First-principles data

Formula  Symmetry  System  Functional  Remark  Result
MgLaSi  #62  (100) face  r2SCAN  -  specific surface energy 1.13 J/m^2
4H polytype of SiC containing 10^18.8 Al dopant atoms/cm³ after growth at 1700 °C in a 10^−1 bar hydrogen ambient with anion share 0.9  -  -  VASP (PBEsol with hybrid band edges)  hydrogen from H2 or its compound with the anion, whichever gives it the lower chemical potential  common logarithm of the number of holes per cubic centimeter 16.47; log10 of the compensating charge density in e/cm³ 15.06; log10 of the solubility limit in cm⁻³ 19.62; dopant supersaturation -0.565 eV
silver subfluoride (Ag2F)  P-3m1  (01-11) surface  r2SCAN+rVV10  -  work function 4.66 eV
germanium alloyed with 30% silicon and grown at 900 °C with 10^20.35 gallium atoms per cubic centimeter  -  -  HSE (25% exact exchange in Si, 33% in Ge)  -  acceptor transition level relative to the VBM 0.0223 eV
LiRbS  #129  missing Rb atom (v_Rb)  the study of a defect (r2SCAN+rVV10, against HSE06's band edges, with one trapped carrier's self-interaction removed)  -  formation energy of the defect with the Fermi level at mid-gap, under growth conditions that favour it -0.21 eV
Sb-doped Cu (dilute limit, −0.8 GPa, 380 °C)  -  -  VASP (PBE)  positive pressure is hydrostatic tension  vacancy–solute binding energy 0.522 eV; solute–vacancy exchange migration energy E_m 0.445 eV; overall activation energy for diffusion of solute atoms 1.44 eV; log10 of the impurity diffusion coefficient in cm² s⁻¹ -13.17
Ba2H2Te  I4/mmm  -  r2SCAN  -  formation energy per atom -1.23 eV atom⁻¹
MoSI  #216  -  HSE06+D3  -  theoretical VBM–CBM gap 1.88 eV